Computed values

Formula; System; Functional; Remark; Result
dried amorphous SiO2, with strained, exposed Si and 1.4 free OH per nm²; "N atom (bonded to 2 C and Zr, and to Si of the surface; one of 2 alike) of intact adsorbed ZrCp(NMe2)3, coverage 0.69 per nm²"; r2SCAN+rVV10; "one small patch, and a learned potential made the glass; the surface is metastable, as it has a lower form; partly dissociated, with a bond stretched by over 18%; at best metastable, as a reacted form is lower"; "bond length N-C 1.49 Å; bond length N-Zr 2.52 Å; bond length N-Si (to the surface) 1.87 Å; height above the adsorbate-free surface's top heavy atom 0.7 Å"
hydroxylated monoclinic HfO₂(1̄11) surface (2.3 terminal OH/nm², 2.3 bridging OH/nm²); "N atom (in C8H20N2OTa; bonded to C and Ta, and to Hf of the surface) of the adsorbed product of the step O-Ta(NtBu)(NEt2)2* + H2O → O-Ta(NtBu)(NEt2)(OH)* + HNEt2 (earlier: Ta(NtBu)(NEt2)3 binds at O-H and loses NEt2 as HNEt2), θ = 0.76 nm⁻²"; r2SCAN+rVV10; the product may have lower forms; "bond length N-C 1.49 Å; bond length N-Ta 1.92 Å; bond length N-Hf (to the surface) 2.23 Å; height above the adsorbate-free surface's top heavy atom 0.6 Å"